DFT results

rev-vdW-DF2 run on the reaction CoCp(CO)2* → Co(CO)2* + (Cp)* on Co/Si-terminated CoSi(100) precovered with 5.1 CH3 per nm², 1.56 nm² cell (remark: DFT didn't follow the whole path) finished: d(Co–C) at the transition state for the bond being cleaved = 3.41 Å, imaginary frequency of the transition state (magnitude, rigid slab) = 50 cm^-1, q_Bader(ads) at the TS = -1.01 e, zero-point energy correction to the forward activation energy = -0.12 eV